Calculated properties

According to PBEsol, CeCoSi₃ in Fmm2 has an atomic volume of 15.6 Å³ per atom.